First-principles data

formula; space group; case; functional; result
Pt3Si; C2/m; indium-on-silicon substitution, substitution level 1/8; r2SCAN+rVV10; electronic DOS in a window of about ±0.4 eV centered on the Fermi energy 0.353 states/eV per atom
MoSiGe; P3212; -; DFT (LDA); "spectral reflectance at 589 nm 53.35 %; 193 nm refractive index 2.078; optical extinction coefficient at a wavelength of 193 nm 3.714"
Cd3Zn2Te5; Cm; -; DFT-r2SCAN; E_form -0.56 eV per atom
TaNbW2; P4/mmm; -; DFT-PBEsol; cell volume per atom 16.5 A^3/atom
Ga2Sn2Bi; P4/mbm; (100) face, 8.5 Å thick film; DFT (LDA); work function Φ 4.45 eV
Si7C4Ge3; P1; boron-on-carbon substitution (site 1 of 4), substitution level 1/8; GFN1-xTB (tight binding); electronic DOS in a window of about ±0.4 eV centered on the Fermi energy 0.110 states/eV per atom
Cd5ZnS2Se4; P31m; (10-10) face, 12.6 Å thick film; DFT-r2SCAN; electron affinity χ 4.19 eV
Rh2AgGa2; P4/mbm; (100) surface, 14.2 Å film; DFT-PBEsol; work function Φ 4.55 eV
Hf5Si3; P63/mcm; ruthenium-on-silicon substitution, substitution level 1/12; DFT-HSE06; electronic DOS in a window of about ±0.4 eV centered on the Fermi energy 0.430 states/eV per atom
alpha-magnesium chloride; R-3m; nanosheet, 4-layer; HSE06+D3; electron affinity χ 1.91 eV
Tl3ClBr2; Immm; -; r2SCAN+rVV10; calculated lowest direct band-gap energy E_dir 2.343 eV
ZnAlGaSe2S2; P222; -; SevenNet-l3i5 (machine-learned potential); cell volume per atom 23.0 A^3/atom
hexagonal YGaO3; P63cm; cadmium-on-yttrium substitution (site 1 of 2), substitution level 1/6; TASK; "net spin magnetic moment per cell 1 μB; largest local magnetic moment (spin contribution) 0.119 μB"
Ag5Al2; I4/mmm; -; r2SCAN+D3(BJ)-ATM; electronic DOS in a window of about ±0.2 eV centered on the Fermi energy 0.242 states/eV per atom
LaY2In6; P6/mmm; (10-10) surface, 22.1 Å film; MS-PBEl; calculated energy gap 0.00 eV
BiSbTe3; R3m; -; PET-OMat-S+D3(BJ) (machine-learned potential); cell volume per atom 32.9 A^3/atom
KNa2AsI6; R3; neutral K-on-Na antisite (site 2 of 2), 40-atom cell, from the pure elements; r2SCAN+D3(BJ); E_form -0.34 eV
NiAu2In; I4/mmm; (100) face, 8.1 Å thick film; DFT-r2SCAN; work function Φ 4.69 eV
Hf5TiZr2O2; I4/mmm; -; DFT-PBEsol; calculated energy gap 0.00 eV
Fe5Al3; Im-3m; gallium-on-aluminum substitution, substitution level 1/12; AM05; "electronic DOS in a window of about ±0.4 eV centered on the Fermi energy 1.060 states/eV per atom; degree of spin polarisation around E_F -27.70 %; net spin magnetic moment per cell 18.01 μB; largest local magnetic moment (spin contribution) 2.168 μB"
Zr2RhNiCu2In2; P-4m2; -; DFT-r2SCAN; electronic DOS in a window of about ±0.4 eV centered on the Fermi energy 0.545 states/eV per atom
Co3GaC; Pm-3m; sulfur-on-carbon substitution, substitution level 1/7; DFT-PBEsol; electronic DOS in a window of about ±0.4 eV centered on the Fermi energy 0.855 states/eV per atom
Mg2TiIn3S8; R-3m; Al substituting for Mg, 1 in 4; MACE-MPA-0 (machine-learned potential); energy of substitution 1.22 eV
Ta5Mo4Fe; P4/mmm; -; DFT-PBEsol; "electronic DOS in a window of about ±0.4 eV centered on the Fermi energy 0.675 states/eV per atom; degree of spin polarisation around E_F 6.53 %; largest local magnetic moment (spin contribution) 0.942 μB"